Simulation summary

Calculations on monoclinic MnCo4Pd(110) in P2/m (6.6 Å thick) with DFT (r2SCAN) yield a specific surface energy of 2.08 J/m^2. With DFT (r2SCAN), we obtain for tetragonal SrFeCoSi2 in I-4m2 (remark: without LO-TO splitting) a highest Γ-point phonon frequency of 425 cm⁻¹. Calculations on tetragonal Ta2Co(100) in I4/mcm (6.1 Å thick) with r²SCAN+rVV10 yield an average DOS within approximately ±0.2 eV of the Fermi level of 1.127 states/eV per atom. Calculations on monoclinic RbKSb2S4(100) in C2 (11.4 Å thick) with r²SCAN+D3(BJ) yield an E_vac − E_CBM of 2.96 eV.